Computed values

## clean (10-10) face of InN, neutral Sb atom on N's site, cell cross-section 1.61 nm² parallel to the surface
rev-vdW-DF2//r²SCAN+rVV10 results
remark: r2SCAN+rVV10 missed its lab check; includes a rearrangement of the surface
E_seg(6→3), negative = favourable: -0.60 eV